Simulation summary

When an In atom (with a share of the trapped electrons; neighbours O at 2.06, 2.10, 2.20 and 2.35 Å; nearest metal Ga at 2.63 Å; 2.16 Å from the defect) at an O vacancy (charge 0; the missing O was bonded to 1 In and 2 Ga; nearest metals Ga at 1.9 Å, In at 2.2 Å, Ga at 3.0 Å, In at 3.0 Å and Zn at 3.5 Å) in glassy InGaZnO₄ is calculated with r2SCAN meta-GGA (remark: such values missed their lab check, which had only other elements; a learned potential made the glass; includes a lasting rearrangement of the glass), the C_Q(¹¹⁵In) is 324 MHz and the quadrupolar asymmetry parameter ηQ is 0.30.